Computed values

1. ordered Li$_4$Zn$_{0.5}$Cd$_{0.5}$N$_2$ [P2/m, #10]: vdW-DF-C09 (remark: doubtful: it includes the strain energy of another functional's geometry) mixing enthalpy with respect to R$\bar{3}$m Li$_4$ZnN$_2$ and R$\bar{3}$m Li$_4$CdN$_2$ 7.799 meV/atom